First-principles data

crystal & space group & case & functional & remark & result & experimental value \\
\hline
AlMoSi & No. 153 & In substituting for Al, substitution level 1/9 & MS2 & - & density of states within about 0.4 eV of the Fermi level 0.439 states/eV per atom & - \\
Na3Nb2O9Ta & No. 164 & - & PBE & - & energy of formation -2.6 eV/atom & - \\
SrCuSb & P63/mmc & neutral Cu vacancy, 24-atom cell, from the pure elements & PBEsol & - & defect formation energy 0.3 eV & - \\
A15 CoV3 & - & - & PBEsol & - & density of states within about 0.4 eV of the Fermi level 0.990 states/eV per atom & - \\
ordered Ta0.5Nb0.5Co2 & No. 216 & Fe substituting for Co, substitution level 1/16 & PBEsol & - & lattice constant a 6.642 Å; mean distance from the doped site to its 6 nearest neighbours 2.335 Å; change in volume per atom 0.232 % & - \\
GaInSSe & No. 160 & free-standing 2D crystal, 4-layer slab & HSE06@PBE & doubtful & ionization energy 6.5 eV & - \\
Mo2Se3Te5V2 & No. 6 & free-standing 2D crystal, 1-layer-thick film & PBE+D3(BJ) & - & density of states within about 0.2 eV of the Fermi level 0.498 states/eV per atom & - \\
rock-salt LiBr & Fm-3m & - & PBEsol & - & lattice constant a 5.411 Å; density 3.641 g/cm³; mean distance to the nearest neighbour 2.706 Å; mean distance from Br to its 6 nearest neighbours 2.706 Å & a = 5.501 Å (NaCl structure, 299 K), density = 3.46 g/cm³ (theoretical density) \\
GaInO6Zn3 & No. 160 & - & PBE & - & lattice constant a 3.339 Å; lattice constant c 42.05 Å & - \\
LuF3 & P-3m1 & (10-10) surface, 13.4 Å film & PBEsol & - & ionization energy 8.7 eV & - \\
MoTa2W2 & No. 42 & - & PET-MAD-S 1.6 (machine-learned potential) & - & shear modulus (Hill average) 83.19 GPa; Young's modulus (Hill average) 216.6 GPa; Poisson's ratio (Hill average) 0.302; longitudinal speed of sound in a polycrystal 4.220 km/s; transverse speed of sound in a polycrystal 2.249 km/s; elastic Debye temperature 292.9 K & - \\
Cd3HgTe5Zn & No. 1 & - & optB88-vdW & - & mean electron mass 0.04 m_e & - \\